DFT results

N$_5$OTi$_6$ (C2/m) by r2SCAN => magnetic moment 0.0 μB per atom
B$_2$CrTa$_2$ (P4/mbm) by PBEsol => magnetic moment 0.0 μB per atom
BCMo$_2$ (Cmcm) by r2SCAN => magnetic moment 0.0 μB per atom
CPbZr$_2$ (P6$_3$/mmc) by r2SCAN => magnetic moment 0.0 μB per atom
BrIN$_2$Sr$_4$ (R$\bar{3}$m) by r2SCAN+rVV10 => magnetic moment 0.0 μB per atom
filled skutterudite Fe$_4$LaSb$_{12}$ by r2SCAN => magnetic moment 0.0 μB per atom
Al$_2$Ni$_5$ (Cccm) by r2SCAN => magnetic moment 0.0 μB per atom
CaMo2O4 (I-4m2) by HSE06 => magnetic moment 0.0 μB per atom
F$_6$InLiTl$_2$ (Fm$\bar{3}$m) by r2SCAN => magnetic moment 0.0 μB per atom
AgBO$_4$Zn$_2$ (I$\bar{4}$2m) by r2SCAN => magnetic moment 0.0 μB per atom
Pd2Sn3 (P63/mmc) by r2SCAN => magnetic moment 0.0 μB per atom
BaLiN (Pnma) by r2SCAN => magnetic moment 0.0 μB per atom
3C-CSi by r2SCAN => magnetic moment 0.0 μB per atom
Cd$_8$STe$_7$ (P$\bar{4}$2m) by r2SCAN+rVV10 => magnetic moment 0.0 μB per atom
jervisite (NaO$_6$ScSi$_2$) by r2SCAN => magnetic moment 0.0 μB per atom
Fe$_4$Ge$_7$Zr$_4$ (I4/mmm) by r2SCAN => magnetic moment 0.0 μB per atom
AgF$_5$Li$_4$ (C2/m) by r2SCAN => magnetic moment 0.0 μB per atom
Br$_4$Ga$_2$Pb (Cmmm) by r2SCAN+rVV10 => magnetic moment 0.0 μB per atom
AlCs$_3$Te$_3$ (P2$_1$/c) by r2SCAN+rVV10 => magnetic moment 0.0 μB per atom
CoNpPt (Imma) by r2SCAN => magnetic moment 1.0 μB per atom
LuCuSb2 (P4/nmm) by rev-vdW-DF2 => magnetic moment 0.0 μB per atom
N$_3$TaZr (Pnma) by r2SCAN => magnetic moment 0.0 μB per atom
GaS$_2$Y$_4$ (Cmcm) by r2SCAN => magnetic moment 0.0 μB per atom
CoK$_2$Pt$_2$S$_4$ (C2/m) by r2SCAN+U => magnetic moment 0.0 μB per atom